Computed values

With r2SCAN, we obtain for an orthorhombic Tm3Ru(021) slab (Pnma) a specific surface energy of 1.25 J/m2. Calculations on a cubic Ti6Fe7Al16(311) slab (Fm-3m) with r2SCAN yield a specific surface energy of 2.02 J/m2. With r²SCAN+rVV10, we obtain for the (021) surface of LiPaO3 (C2221) (another cut) a specific surface energy of 0.80 J/m2. With r2SCAN, we obtain for a tetragonal Y3S4(100) slab (I4/mmm) a specific surface energy of 0.56 J/m2. Calculations on a monoclinic AlAsO4(010) slab (P2/c) with r²SCAN+rVV10 yield a specific surface energy of 1.35 J/m2. With r2SCAN, we obtain for a rhombohedral In6WO12(21-31) slab (R-3) (remark: perhaps lowered by a distortion) a specific surface energy of 1.01 J/m2. With r²SCAN+D4, we obtain for a (010)-oriented surface of triclinic (C16H17ONTe)(C16H17O2N) (P1) a specific surface energy of 0.08 J/m2. With r2SCAN, we obtain for a monoclinic K3NaRu2O8(10-1) slab (C2/c) a specific surface energy of 0.40 J/m2.